First-principles data

Within r2SCAN-D4/SMD//B3LYP-D4 with no outer waters, the aqueous conversion of [Zn(CH2N5)(H2O)5]⁺ (octahedral, singlet, ligand bound by 1 ring N) to [Zn(CH2N5)(H2O)3]⁺ (tetrahedral, singlet, ligand bound by 1 ring N) (balanced by liquid water; ligand, in any protonation state: 5-aminotetrazolate) (remark: not checked against measurements) is found to have a standard Gibbs energy change at 25 °C of 27.4 kJ/mol.
the aqueous conversion of [Sn(SO4)(H2O)3] (distorted seesaw, singlet, ligand bound by 1 sulfuryl O) to [Sn(SO4)(H2O)2] (trigonal pyramidal, singlet, ligand bound by 1 sulfuryl O) (balanced by liquid water; ligand, in any protonation state: sulfate) was studied in r2SCAN-D4/SMD//B3LYP-D4 with no outer waters (remark: not checked against measurements), where its standard Gibbs energy change at 25 °C equals 2.9 kJ/mol.